Calculated properties

β-Si3N4(0001) with 6.0 NH2 and 6.0 NH per nm², etch step (*N)2SnF2 + HCl(g) → (*N)SnClF2 + *NH (HCl breaking the Sn-N back bond; once the site has reacted with 1 HF; Sn in place of the reacting Si atom; the site also has a dative bond to *NH2), 1.50 nm² cell / HSE06-D3(BJ)//r2SCAN+rVV10 with a ωB97M-V cluster correction (remark: r2SCAN+rVV10 missed its lab check on barriers; a higher saddle may lie on the way) / transition-state energy (relative to the separated reactants) 1.99 eV / reverse barrier (from an intermediate) 2.42 eV
amorphous Al2O3 with 7.2 OH per nm², reaction [C5H5N]* + MoO2Cl2 → [C5H5N]·MoO2Cl2 at a full inhibitor layer of pyridine (bound by pyridine → pyridine*; 0.9 per nm²), 1.11 nm² cell / ωB97M-V//r2SCAN+rVV10 (remark: not checked against measurements; one patch of a glass that a learned potential made; the slab has a lower form) / transition-state energy (relative to the separated reactants) -0.06 eV / activation barrier (from the adsorbed state) 1.77 eV / reaction energy (from the separated reactants to the adsorbed products) -0.51 eV / reaction energy (from the separated reactants to the separated products) 0.64 eV
amorphous SiO2 with 4.1 OH per nm², reaction MoOF4 → MoOF3* + F* at a full inhibitor layer of bis(dimethylamino)dimethylsilane (bound by SiMe2(NMe2)2 + H* → SiC4H12N* + C2H7N; 2.1 per nm²), less one molecule per cell,, 1.45 nm² cell / HSE06-D3(BJ)//r2SCAN+rVV10 (remark: not checked against measurements; one patch of a glass that a learned potential made; the reference layer relaxed to a lower form; the slab has a lower form) / transition-state energy (relative to the separated reactants) 1.00 eV / shift of the transition-state energy by the inhibitor (inhibited less uninhibited surface, each at its best site) 1.16 eV / reaction energy (from the separated reactants to the adsorbed products) -0.92 eV
amorphous HfO2 with 6.7 OH per nm², reaction O-H* + Hf(MeCp)2Me(OMe) → O-Hf(MeCp)2Me* + MeOH (Hf(MeCp)2Me(OMe) = methoxo(methyl)bis(methylcyclopentadienyl)hafnium) at a full inhibitor layer of butanethiol (bound by BuSH + OH* → C4H9S* + H2O; 3.3 per nm²), 1.19 nm² cell / rev-vdW-DF2//r2SCAN+rVV10 (remark: not checked against measurements; a surface atom is drawn up, over an unknown barrier; an unconfirmed saddle; one patch of a glass that a learned potential made) / transition-state energy (relative to the separated reactants) 0.91 eV / activation barrier (from the adsorbed state) 1.83 eV / shift of the transition-state energy by the inhibitor (inhibited less uninhibited surface, each at its best site) 1.40 eV
bare (111) face of copper, reaction Hf(NMe2)4 → C8H23HfN4* + H* (by C-H scission; Hf(NMe2)4 = tetrakis(dimethylamido)hafnium) at a full inhibitor layer of pyrrole (bound by pyrrole → C4H4N* + ½ H2; 4.0 per nm²), supercell area of 1.48 nm² / rev-vdW-DF2//r2SCAN+rVV10 (remark: not checked against measurements; the inhibitors move aside, over an unknown barrier) / transition-state energy (relative to the separated reactants) 0.22 eV / activation barrier (from the adsorbed state) 0.97 eV / reaction energy (from the separated reactants to the adsorbed products) -0.18 eV
bare (110) face of tungsten, reaction [S]* + Mo(MeCp)(CO)2(NO) → [S]Mo(MeCp)(CO)(NO)* + CO (Mo(MeCp)(CO)2(NO) = dicarbonyl(methylcyclopentadienyl)(nitrosyl)molybdenum) at a full inhibitor layer of butanethiol (bound by BuSH → C4H9* + S* + ½ H2; 2.7 per nm²), supercell area of 1.48 nm² / rev-vdW-DF2//r2SCAN+rVV10 (remark: not checked against measurements) / transition-state energy (relative to the separated reactants) 0.95 eV / activation barrier (from the adsorbed state) 1.64 eV / reaction energy (from the separated reactants to the adsorbed products) -1.08 eV / reaction energy (from the separated reactants to the separated products) 0.93 eV
bare (0001) face of ruthenium, reaction SiH3(NiPr2) → SiH2(NiPr2)* + H* (SiH3(NiPr2) = (diisopropylamino)silane) at a full inhibitor layer of butanethiol (bound by BuSH → C4H9S* + ½ H2; 5.7 per nm²), less one molecule per cell,, supercell area of 1.57 nm² / optB88-vdW//r2SCAN+rVV10 (remark: not checked against measurements; the top may be a constrained point on the way into the layer) / transition-state energy (relative to the separated reactants) 0.08 eV
methylated silica glass (SiCOH) with three Si atoms for every two methyl groups (simulation cell Si27C18O45H54), reaction Si-O + HCl → Si-Cl + H-O of one molecule with one Si-O bond, single typical site: bond length 1.62 Å, Si under attack with 3 O and 1 C neighbors, departing O with 2 Si neighbors and a bond angle of 150° / r2SCAN+rVV10 (remark: barely checked against measurements; the glass is a bond-switching model; probably about 0.2 eV too low, to judge by coupled cluster on molecules) / transition-state energy (relative to the free gas and the empty glass) 1.28 eV / activation barrier (from the molecule's lowest state beside the bond) 1.69 eV
bare Mo(110), reaction [C6H17N2Si]* + HfCl4 → Cl* + [C6H17N2Si]HfCl3* at a full inhibitor layer of bis(dimethylamino)dimethylsilane (bound by SiMe2(NMe2)2 → SiC6H17N2* + ½ H2; 2.0 per nm²), 1.54 nm² cell / rev-vdW-DF2//r2SCAN+rVV10 (remark: not checked against measurements; an unconfirmed saddle) / transition-state energy (relative to the separated reactants) 0.38 eV / activation barrier (from the adsorbed state) 0.83 eV
bare TiN(100) slab, reaction C3H9Si* + H2 → C3H10Si + H* at a full inhibitor layer of chlorotrimethylsilane (bound by SiMe3Cl → SiC3H9* + Cl*; 2.2 per nm²), supercell area of 1.78 nm² / rev-vdW-DF2//r2SCAN+rVV10 (remark: r2SCAN+rVV10 missed its lab check on layers' densities and losses) / transition-state energy (relative to the separated reactants) 0.71 eV / largest barrier from a minimum on the path itself 0.55 eV / reaction energy (from the separated reactants to the adsorbed products) -0.15 eV / reaction energy (from the separated reactants to the separated products) 0.65 eV / desorption energy of the gaseous product 0.79 eV
amorphous hydrogenated silicon carbonitride (a-SiCN:H) containing 39 at.% hydrogen (Si36N22C28H54 model), reaction Si-C + NH3 → Si-NH2 + H-C of one molecule with one Si-C bond, for one 1.92 Å Si–C bond selected for low transition-state energy, attacked Si coordinated by 2 N and 2 C, leaving C by 1 H and 3 Si, at 93°, 102° and 146° to the breaking bond / PBE0-D3(BJ) on r2SCAN+rVV10 geometries (remark: barely checked against measurements; the glass is a bond-switching model; probably about 0.2 eV too low, to judge by coupled cluster on molecules) / transition-state energy (relative to the free gas and the empty glass) 0.72 eV / activation barrier (from the molecule's lowest state beside the bond) 1.16 eV
Si2N2O with an amorphous structure, reaction Si-O + H2 → Si-H + H-O of one molecule with one Si-O bond, one bond selected for low E_TS, r = 1.63 Å, θ(Si–O–Si) = 120°, nearest neighbors of attacked Si: 3 O and 1 N, of leaving O: 2 Si / rev-vdW-DF2 on r2SCAN+rVV10 geometries (remark: barely checked against measurements; a learned potential made the glass; probably about 0.2 eV too low, to judge by coupled cluster on molecules; the attacked bond doesn't fully break) / transition-state energy (relative to the free gas and the empty glass) 1.58 eV / activation barrier (from the molecule's lowest state beside the bond) 1.69 eV
bare C54-TiSi2(001), reaction HfCl4 → HfCl3* + Cl* at a full inhibitor layer of ethanol (bound by EtOH → C2H5O* + H*; 5.1 per nm²), 1.57 nm² cell / rev-vdW-DF2//r2SCAN+rVV10 (remark: not checked against measurements; the inhibitors move aside, over an unknown barrier; the slab has a lower form; the top may be a constrained point on the way into the layer) / transition-state energy (relative to the separated reactants) 0.33 eV / shift of the transition-state energy by the inhibitor (inhibited less uninhibited surface, each at its best site) 3.54 eV